With HSE06, we obtain for Zr incorporated on the Ti sublattice (ZrTi) (next to 6 N) in trigonal Ti8Si2C3N3 (space group P-3m1, no. 164) (12.5% Zr) a density of states within about 0.4 eV of the Fermi energy of 0.237 states/eV per atom.

With PBEsol, we obtain for a neutral Ga-on-Au antisite (4-fold site) in Ba2Au3InGa4 (space group P-4m2) (30-atom cell) a density of states within about 0.4 eV of the Fermi energy of 0.475 states/eV per atom.

Calculations on As substituting for N in Nb2CN (space group Cmc21) (1 in 8) with r2SCAN+SOC yield a density of states within about 0.4 eV of the Fermi energy of 0.518 states/eV per atom.

With PBEsol, we obtain for Te substituting for Sb in Ca3InNSb2 (space group Immm) (1 in 10) a density of states within about 0.4 eV of the Fermi energy of 0.126 states/eV per atom.

With SOGGA, we obtain for tetragonal Sr2RuPt3Ge4 (space group P-4m2, no. 115) a density of states within about 0.4 eV of the Fermi energy of 0.435 states/eV per atom.

With PBEsol, we obtain for a neutral Ca vacancy (VCa) (3-fold site) in monoclinic Ca3Ir2B (space group C2/c, no. 15) (24-atom cell) a density of states within about 0.4 eV of the Fermi energy of 0.403 states/eV per atom.

With HSE06, we obtain for tetragonal Ta2Ni4AlGe5 (space group I4/mmm, no. 139) a density of states within about 0.4 eV of the Fermi energy of 0.354 states/eV per atom.

Calculations on Cu6ZnO8 (space group Fm-3m) with PBEsol yield a density of states within about 0.4 eV of the Fermi energy of 0.468 states/eV per atom.

Calculations on Cr substituting for W (site 2 of 3) in NbW6Mo (space group Cmmm) (1 in 24) with HSE06 yield a density of states within about 0.4 eV of the Fermi energy of 0.327 states/eV per atom.

Calculations on Cu incorporated on the Pd sublattice (CuPd) (site 1 of 2) in trigonal PdF3 (space group P321, no. 150) (1 in 9) with PBEsol yield a density of states within about 0.4 eV of the Fermi energy of 0.363 states/eV per atom and a spin polarization around the Fermi energy of -12.28 %.

With HSE06, we obtain for Al substituting for Sn in La6Sn2NO (space group Fm-3m) (1 in 8) a density of states within about 0.4 eV of the Fermi energy of 0.564 states/eV per atom.

Calculations on a neutral La vacancy in LaNi4Zn2 (space group I4/mmm) (28-atom cell) with HSE06 yield a density of states within about 0.4 eV of the Fermi energy of 0.440 states/eV per atom.

Calculations on a neutral Y vacancy in LaYRu4 (space group F-43m) (24-atom cell) with HSE06 yield a density of states within about 0.4 eV of the Fermi energy of 0.873 states/eV per atom.

Calculations on tetragonal Zr3Ge2 (space group P4/mbm, no. 127) with optB88-vdW yield a density of states within about 0.4 eV of the Fermi energy of 0.740 states/eV per atom, a Voigt–Reuss–Hill shear modulus of 74.28 GPa, a Young's modulus (Voigt–Reuss–Hill average) of 184.8 GPa, an elastic stiffness coefficient c11 of 231.2 GPa, an elastic stiffness coefficient c12 of 62.07 GPa and an elastic stiffness coefficient c13 of 78.63 GPa.

With BEEF-vdW, we obtain for Sn substituting for As in SrIr2As2 (space group I4/mmm) (1 in 10) a density of states within about 0.4 eV of the Fermi energy of 0.450 states/eV per atom.

Calculations on Bi substituting for Sn in Y10In3Sn3 (space group P-62m) (1 in 6) with r2SCAN yield a density of states within about 0.4 eV of the Fermi energy of 0.697 states/eV per atom.

Calculations on a neutral S vacancy (VS) (site 8 of 10) in trigonal TiSn3NbS10 (space group P3m1, no. 156) (45-atom cell) with rVV10 yield a density of states within about 0.4 eV of the Fermi energy of 0.340 states/eV per atom.

Calculations on B2 PdAl (space group Pm-3m, no. 221) with LDA (remark: doubtful) yield a density of states within about 0.4 eV of the Fermi energy of 0.340 states/eV per atom.

With r2SCAN+rVV10, we obtain for vanadium incorporated on the Mo sublattice in cubic Mo3Zn (space group Pm-3n, no. 223) (1 in 24) a density of states within about 0.4 eV of the Fermi energy of 0.710 states/eV per atom.

Calculations on Zr incorporated on the Hf sublattice (ZrHf) (15-fold site) in orthorhombic Hf3Se (space group Cmcm, no. 63) (1 in 18) with TM yield a density of states within about 0.4 eV of the Fermi energy of 0.648 states/eV per atom.

Calculations on a neutral Nb-on-Al antisite defect (NbAl) (site 3 of 6) in monoclinic Ta2NbNi3Al6 (space group Cm, no. 8) (36-atom cell) with r2SCAN+SOC yield a density of states within about 0.4 eV of the Fermi energy of 0.611 states/eV per atom.

With r2SCAN, we obtain for monoclinic ordered Sn0.5Si3Ge1.5C2 (space group Cm, no. 8) a density of states within about 0.4 eV of the Fermi energy of 0.131 states/eV per atom.

Calculations on vanadium incorporated on the Au sublattice in beta-Ti3Au (space group Pm-3n, no. 223) (1 in 8) with r2SCAN yield a density of states within about 0.4 eV of the Fermi energy of 1.176 states/eV per atom.

Calculations on W incorporated on the Ta sublattice (WTa) in L12 TaCo3 (12.5% W) with LDA yield a density of states within about 0.4 eV of the Fermi energy of 1.069 states/eV per atom.